Sr3CaSb2O [Immm] by r2SCAN meta-GGA -> ε∞ 7.28, wavenumber of the lowest optical phonon at the Γ point 63 1/cm, highest Γ-point phonon frequency including LO–TO splitting 383 1/cm, average polar-mode frequency ⟨ω⟩ 80 1/cm
tetragonal BeHP [P4/nmm] by r2SCAN meta-GGA -> ε∞ 5.22, wavenumber of the lowest optical phonon at the Γ point -115 1/cm, highest Γ-point phonon frequency including LO–TO splitting 2462 1/cm
rhombohedral Cs3F6La [R-3] by r2SCAN meta-GGA -> ε∞ 2.12, lowest optical phonon frequency 41 1/cm, highest vibrational frequency 426 1/cm
monoclinic lanthanum(III) tungstate (La2W3O12) [C2/c] by r2SCAN meta-GGA -> ε∞ 3.73, wavenumber of the lowest optical phonon at the Γ point 37 1/cm, highest Γ-point phonon frequency including LO–TO splitting 975 1/cm